{"compound": "Pd₂Si₂Tb(001) surface", "space_group": "I4/mmm", "system": "a half-occupied layer of Tb termination above Si", "method": "r²SCAN", "surface energy σ [J/m2]": 1.85}
{"compound": "BiInS₂(0001) surface", "space_group": "R-3m", "system": "S termination above In", "method": "r²SCAN+rVV10", "vacuum work function [eV]": 7.09}
{"compound": "β-carborundum", "system": "substitutional fluorine impurity at the carbon site (FC)", "method": "r²SCAN with HSE06 band edges", "remark": "further charges may be stable", "zero-phonon line for hole capture in charge state +2 [eV]": 1.15, "dFC (hole capture, initial charge state +2) [eV]": 0.15, "Eem (radiative h⁺ capture, initial charge +2) [eV]": 1.00, "free-to-bound emission linewidth at 300 K (hole capture in charge state +2) [eV]": 0.21}
{"compound": "half-Heusler hafnium nickel stannide", "system": "tin monovacancy (VSn), under the most favorable growth conditions for the defect", "method": "r²SCAN with HSE06 band edges", "remark": "further charges may be stable", "defect formation energy at the valence band maximum (q = +2) [eV]": 3.88, "defect formation energy at the valence band maximum (q = +1) [eV]": 3.90, "defect formation energy at the valence band maximum (q = 0) [eV]": 4.11}
{"compound": "cubic barium difluoride(110) surface", "system": "BaF₂ termination above BaF₂, from the bulk band edges", "method": "r²SCAN", "ionization energy [eV]": 7.09}
{"compound": "delafossite CuO₂Y", "space_group": "R-3m", "system": "copper interstitial (Cuᵢ)", "method": "r²SCAN with HSE06 band edges", "E(0/+) - E_VBM [eV]": 2.51, "E_CBM - E(0/+) [eV]": 1.40, "E(-/0) - E_VBM [eV]": 2.85, "E_CBM - E(-/0) [eV]": 1.06}
{"compound": "CaZn(010) surface", "space_group": "Cmcm", "system": "Ca termination above Zn", "method": "r²SCAN", "average surface stress (fxx + fyy)/2 (positive in tension) [N/m]": 0.3}
{"compound": "HgS₄Zn₃(010) surface", "space_group": "Pmn2₁", "system": "HgZnS termination above S", "method": "r²SCAN", "surface energy σ [J/m2]": 0.38}
{"compound": "Al₂Ca₂O₉Sn₂", "space_group": "Pbcn", "system": "substitutional gallium impurity at the tin site (GaSn)", "method": "r²SCAN with HSE06 band edges", "E(-/0) - E_VBM [eV]": 1.69, "E_CBM - E(-/0) [eV]": 3.15}
{"compound": "CuIn₃P₂Te₂", "space_group": "P-4m2", "method": "r²SCAN+rVV10", "heat of formation [eV per atom]": -0.33}
{"compound": "BaMg4Sn2", "space_group": "P42/mnm", "system": "(211) surface, ending in Mg over MgSn", "method": "r²SCAN", "surface energy σ [J/m2]": 0.64}
{"compound": "CuO (copper monoxide)", "space_group": "P4₂/mmc", "system": "(112) facet, CuO termination above CuO", "method": "r²SCAN", "outward shift δz of outer O atoms with respect to mid-slab [Å]": -0.04, "outward shift δz of outer Cu atoms with respect to mid-slab [Å]": -0.13}
{"compound": "GeN₄SiZn₂", "space_group": "P2₁", "system": "zinc monovacancy (VZn), 2a site (0.08, 0, 0.37), in equilibrium with the host's decomposition products", "method": "r²SCAN with HSE06 band edges", "remark": "further charges may be stable", "defect formation energy at the valence band maximum (q = -1) [eV]": 6.58, "defect formation energy at the valence band maximum (q = -2) [eV]": 8.29}
{"compound": "AlBCu₂S₄(102) surface", "space_group": "I-4", "system": "S termination above Cu₂AlBS₂, from the bulk band edges", "method": "HSE", "ionization energy [eV]": 6.33}
{"compound": "AlInRh₄Sc₂(101) surface", "space_group": "P4/mmm", "system": "a half-occupied layer of Sc termination above Rh", "method": "r²SCAN", "average surface stress (fxx + fyy)/2 (positive in tension) [N/m]": 1.5}
{"compound": "CuWO₄ (cupric tungstate)", "space_group": "P-1", "system": "(221) facet, a half-occupied layer of O termination above a half-occupied layer of O and CuO, from the bulk band edges", "method": "HSE", "ionization energy [eV]": 8.67}